Calculated properties

low-density a-InGaZnO4 (ρ = 5.24 g/cm³), Ga atom (bonded to 4 O at 1.82 to 1.87 Å) (the 2nd highest in coupling of 3 such), defect-free, quenched sample 4 / r²SCAN with semicore states (remark: such values missed their lab check; a learned potential made the glass) / ⁷¹Ga C_Q 15.9 MHz